Simulation summary

[r2SCAN+rVV10] ferroelectric t-PbZr0.5Ti0.5O3(001) (P4mm) between (001)-oriented chromium plates with no voltage across them, 17 cation planes thick, ending in (Zr,Ti)O2, ordered alloy, bcc Cr strained to fit the film, abrupt single-domain model, at the interface that the polarization points away from (remark: not checked against measurements): density of atomic contacts across the interface between film-side Zr and electrode-side Cr = 15.7 per nm², minimum Zr(film)–Cr(electrode) interatomic distance d_min = 3.07 angstrom, mean interfacial bond length between film Zr and electrode Cr = 3.14 angstrom